DFT results

formula	space group	system	method	remark	result
HfTi2AlN	Cmcm	neutral Hf vacancy defect, 30 atoms/cell	r2SCAN+SOC	-	density of states within about 0.4 eV of the Fermi energy 0.605 states/eV per atom
SrCaPd2Ga4Si2	C2	-	AM05	-	density of states within about 0.4 eV of the Fermi energy 0.330 states/eV per atom
epsilon-FeSi-type nickel monosilicide	-	Li substitutional on Ni, 1/16 substitution	DFT-HSE06	-	density of states within about 0.4 eV of the Fermi energy 0.268 states/eV per atom
Ti2MoC2Si	P3m1	neutral Si vacancy defect (12-fold site), 48 atoms/cell	r2SCAN+rVV10	-	density of states within about 0.4 eV of the Fermi energy 0.417 states/eV per atom
V6AuSi	Pm-3	neutral Si vacancy, 32-atom cell	DFT-PBEsol	-	density of states within about 0.4 eV of the Fermi energy 1.264 states/eV per atom; net spin magnetic moment per cell 0.000 μ_B; maximum local spin moment 0.000 μ_B
Ti6VSb2	P-62m	-	SCAN+rVV10	-	density of states within about 0.4 eV of the Fermi energy 0.970 states/eV per atom
HfTaAg	P4/nmm	-	DFT-HSE06	-	density of states within about 0.4 eV of the Fermi energy 0.657 states/eV per atom
Rh2CuAl3	P2/m	-	r2SCAN+rVV10	doubtful: the cells may differ in a second way, such as a distortion that only some of them made, so their differences needn't come from the stated change	density of states within about 0.4 eV of the Fermi energy 0.368 states/eV per atom
Cd2SeTe	P4/nmm	Ga substitutional on Cd (next to 1 Se and 5 Te), doped with 6.25% gallium	rev-vdW-DF2	-	density of states within about 0.4 eV of the Fermi energy 0.281 states/eV per atom
ZrTaW4	P63mc	-	BLYP	-	density of states within about 0.4 eV of the Fermi energy 0.662 states/eV per atom
NiPtAl	Pnma	-	DFT-r2SCAN	-	density of states within about 0.4 eV of the Fermi energy 0.547 states/eV per atom
In3Al5N6P2	P3m1	Zn substituting for Al (site 2 of 5), 1 in 15	DFT-r2SCAN	-	density of states within about 0.4 eV of the Fermi energy 0.067 states/eV per atom